Calculated properties

Within LAK on r²SCAN geometries, an In atom (bonded to 6 O at 2.01 to 2.48 Å) in In2O3 (amorphous) (defect-free quenched configuration #7) (remark: such values missed their lab check, which had only other elements; a learned potential made the glass) is found to have a ¹¹⁵In quadrupolar coupling constant C_Q of -190 MHz.
An In atom (bonded to 5 O; to 6 O without the defect; 2.34 Å from the defect) at an O vacancy (charge +2; the missing O was bonded to 3 In; nearest metals In at 2.2 Å, In at 2.3 Å, In at 2.5 Å, In at 3.4 Å and In at 3.4 Å) in amorphous indium gallium oxide with an atomic In:Ga ratio of 2:1 was studied in LAK on r²SCAN geometries (remark: such values missed their lab check, which had only other elements; a learned potential made the glass), where its ¹¹⁵In quadrupolar coupling constant C_Q equals 79 MHz.
An In atom (bonded to 4 O and 1 H; to 5 O without the defect; 2.05 Å from the defect) at an O vacancy holding two H (charge 0; as two H on metals; the missing O was bonded to 2 In and 1 Zn; nearest metals Zn at 1.9 Å, In at 2.2 Å, In at 2.4 Å, Zn at 3.2 Å and In at 3.4 Å) in amorphous indium zinc oxide with an atomic In:Zn ratio of 5:1 was studied in DFT-r2SCAN (remark: such values missed their lab check, which had only other elements; a learned potential made the glass; the structure isn't a minimum in HSE06), where its ¹¹⁵In quadrupolar coupling constant C_Q equals -224 MHz and its ηQ equals 0.47.
Within HSE06 on r²SCAN geometries, an In atom (bonded to 5 O; 3.74 Å from the defect) at an O vacancy with one H 3.9 Å away (charge -1; as H on metal; the missing O was bonded to 2 In and 1 Zn; the metals nearest to the vacant site are Ga at 1.1 Å, Zn at 1.8 Å, Zn at 2.0 Å, In at 3.3 Å and Zn at 3.4 Å) in amorphous 3:1:1 indium-gallium-zinc oxide (remark: such values missed their lab check, which had only other elements; a learned potential made the glass; it may ionize in a larger cell; metals trap two of the electrons, and in HSE06 such forms are almost never as stable as charge +1) is found to have a ¹¹⁵In quadrupolar coupling constant C_Q of 322 MHz.
Within DFT-r2SCAN, an In atom (bonded to 5 O; 3.59 Å from the defect) at interstitial H (charge -1; as a hydroxyl; nearest metals Ga at 2.3 Å, In at 2.3 Å, In at 2.6 Å, In at 2.9 Å and Ga at 2.9 Å) in amorphous 3:2:1 indium-gallium-zinc oxide (remark: such values missed their lab check, which had only other elements; a learned potential made the glass; it may ionize in a larger cell; metals trap two of the electrons, and in HSE06 such forms are almost never as stable as charge +1) is found to have a ¹¹⁵In quadrupolar coupling constant C_Q of 158 MHz and a ηQ of 0.43.
An In atom (bonded to 6 O at 2.10 to 2.24 Å) in amorphous In-Ga oxide (In:Ga = 1:1) (defect-free, quenched sample 8) was studied in r²SCAN with semicore states (remark: such values missed their lab check, which had only other elements; a learned potential made the glass), where its ¹¹⁵In quadrupolar coupling constant C_Q equals -107 MHz.
Within LAK on r²SCAN geometries, an In atom (bonded to 4 O and 1 H; to 5 O without the defect; 1.84 Å from the defect) at an O vacancy holding one H (charge +1; as H on metal; the missing O was bonded to 2 In and 2 Zn; nearest metals Zn at 1.8 Å, In at 2.0 Å, In at 2.5 Å, Zn at 2.7 Å and In at 3.5 Å) in amorphous In-Ga-Zn oxide (In:Ga:Zn = 2:1:3) (remark: such values missed their lab check, which had only other elements; a learned potential made the glass) is found to have a ¹¹⁵In quadrupolar coupling constant C_Q of 170 MHz.
An In atom (bonded to 4 O; to 5 O without the defect; 2.50 Å from the defect) at an O vacancy (charge +2; the missing O was bonded to 3 In; nearest metals In at 1.8 Å, In at 2.4 Å, In at 2.5 Å, In at 3.2 Å and In at 3.3 Å) in amorphous 10:1:1 indium-gallium-zinc oxide was studied in HSE06 on r²SCAN geometries (remark: such values missed their lab check, which had only other elements; a learned potential made the glass), where its ¹¹⁵In quadrupolar coupling constant C_Q equals -335 MHz.
Within r²SCAN with semicore states, an In atom (bonded to 5 O at 2.07 to 2.25 Å) in amorphous indium gallium oxide with an atomic In:Ga ratio of 3:1 (defect-free quenched configuration #7) (remark: such values missed their lab check, which had only other elements; a learned potential made the glass; the sign means little, as η is near 1) is found to have a ¹¹⁵In quadrupolar coupling constant C_Q of 217 MHz.
Within r²SCAN with semicore states, an In atom (bonded to 6 O at 2.12 to 2.30 Å) in amorphous indium zinc oxide with an atomic In:Zn ratio of 1:1 (defect-free quenched configuration #6) (remark: such values missed their lab check, which had only other elements; a learned potential made the glass) is found to have a ¹¹⁵In quadrupolar coupling constant C_Q of -177 MHz.
Within LAK on r²SCAN geometries, an In atom (bonded to 5 O; 2.43 Å from the defect) at an O vacancy (charge +2; the missing O was bonded to 3 In and 1 Zn; nearest metals Zn at 2.1 Å, In at 2.4 Å, In at 2.5 Å, In at 3.0 Å and Zn at 3.7 Å) in amorphous indium zinc oxide with an atomic In:Zn ratio of 2:1 (remark: such values missed their lab check, which had only other elements; a learned potential made the glass; includes a lasting rearrangement of the glass) is found to have a ¹¹⁵In quadrupolar coupling constant C_Q of 293 MHz.
An In atom (bonded to 5 O; 3.37 Å from the defect) at interstitial H (charge -1; as H on metal; nearest metals Zn at 1.6 Å, In at 2.1 Å, In at 2.6 Å, In at 3.0 Å and In at 3.4 Å) in amorphous In-Ga-Zn oxide (In:Ga:Zn = 2:1:2) was studied in HSE06 on r²SCAN geometries (remark: such values missed their lab check, which had only other elements; a learned potential made the glass; usually not the lowest form at this charge), where its ¹¹⁵In quadrupolar coupling constant C_Q equals 133 MHz.